First-principles data

a Ga dangling bond (backed by three N) near the interface of SiO2 on the polar faces of Al0.25Ga0.75N, 0.6 Å into the Al0.25Ga0.75N from interface 1, the metal face, (0001), of Al0.25Ga0.75N against SiO2, total charge 0, reaction: among the atoms of Ga• + HCl, a step that breaks Ga-Cl, Ga-H, Ga-O and Cl-H and forms Al-Cl and O-H by LC-ωPBE (remark: one path at one site in one model; not checked against measurements) → reaction energy (final less initial state) -0.89 eV
missing O atom near the interface of amorphous La2O3 with amorphous HfO2, 0.5 Å into the amorphous HfO2 from interface 1, total charge +1, reaction: H in the O vacancy → the vacancy + H on a nearby anion by HISS (remark: one path at one site in one model; not checked against measurements) → reaction energy (final less initial state) 2.80 eV